{"formula": "HfSSe", "sg": "#160", "case": "free-standing 2D crystal, 4 layers", "xc": "PBE0@PBE", "calculated smallest direct gap [eV]": 2.252}